First-principles data

## CuAu2Sn4 (space group R-3m)
HSE results
calculated Eg: 0.00 eV

## Ta4AlPb (space group I422)
HSE results
calculated Eg: 0.00 eV

## CsAg2CdF5 (space group Immm)
HSE results
calculated Eg: 3.18 eV

## Sr2WO4 (space group I4/mmm)
vdW-DF3-opt2 results
calculated Eg: 0.00 eV

## InBiSe2 (space group R3m), R3m order with 40% unlike pairs
HSE results
calculated Eg: 0.85 eV

## Ta2Ag (space group Fmmm)
GGA-PBEsol results
calculated Eg: 0.00 eV

## TeAsI (space group P21/m)
HSE06+D3 results
calculated Eg: 1.31 eV

## ordered Ba0.5Ca0.5TiO3 (space group Pmm2)
HSE12 results
calculated Eg: 4.24 eV

## C7H10O5 (space group P21), at 6 GPa
DD-r2SCANH results
calculated Eg: 8.36 eV

## dicobalt boride (Co2B) (space group I4/mcm), at 7.5 GPa
r²SCAN results
calculated Eg: 0.00 eV
measured: Co2B (I4/mcm) at ambient pressure: band gap = 0 eV (a metal, no gap)

## C10H6B2F4N4 (space group C2/m)
DFT-LDA results
calculated Eg: 3.66 eV

## SrPdSb (space group P63/mmc)
GGA-PBEsol results
calculated Eg: 0.00 eV

## Tl2SnH5F (space group I4mm)
SCAN results
calculated Eg: 1.82 eV

## NiAgGa4 (space group P4/mmm), -1% uniaxial strain along [001]
BEEF-vdW results
calculated Eg: 0.00 eV

## CuAg3Hg2Si2S8 (space group P1), at 1.5 GPa
GW (G0W0 from r2SCAN) results
calculated Eg: 1.39 eV

## K2BaCd2Te4 (space group C2/m)
r²SCAN results
calculated Eg: 1.78 eV

## NbCo6Ni5 (space group Cmmm)
GGA-PBEsol results
calculated Eg: 0.00 eV

## Zr2NiPt (space group Pmc21)
HSE results
calculated Eg: 0.00 eV

## ZnSiBiSb (space group I212121)
vdW-DF3-opt2 results
calculated Eg: 0.00 eV

## Zn2TiO4 (space group I4/mmm)
HSE03 results
calculated Eg: 1.84 eV
measured: Zn2TiO4 (cubic inverse spinel, Fd-3m): optical gap = 3.44 eV (direct Tauc plot, phase assigned within multiphase powder, diffuse reflectance Tauc plot)

## Ti2InSi (space group P4/mmm), on the lattice of Ti2InGa
AM05 results
calculated Eg: 0.00 eV

## NbRu2Al3 (space group P4/mmm), +3.38% shear strain between [001] and [100]
DFT-LDA results
calculated Eg: 0.00 eV

## silver(I) dicyanamide (AgC2N3) (space group Cmcm)
HSE results
calculated Eg: 4.14 eV

## ScNb4 (space group C2/m)
HSE results
calculated Eg: 0.00 eV